Simulation summary

Formula & Space group & System & Theory & Remark & Result \\
\hline
MgO & - & Mn$_{\mathrm{Mg}}$, charge +2, spin 3/2, about Oh symmetry, nucleus: Mg with 6 O at 2.06 to 2.13 Å, 3.0 Å from the atom with the most spin, mean of 12 alike & HSE & - & magnesium-25 quadrupole coupling constant eQV_zz/h -2.03 MHz; η$_{EFG}$ 0.72; net spin within the atom's Voronoi cell 0.002 electrons; s contribution to the site's PAW-sphere spin magnetisation 0.001 electrons \\
wurtzite GaN & P63mc & Mg on Ga's site next to Mn on Ga's site, charge -1, spin 2, about Cs symmetry, nucleus: Mg with 4 N at 2.03 to 2.09 Å, part of the defect, 3.13 Å from the atom with the most spin & HSE & the sign means little, as η is near 1 & magnesium-25 quadrupole coupling constant eQV_zz/h -3.14 MHz; η$_{EFG}$ 0.92 \\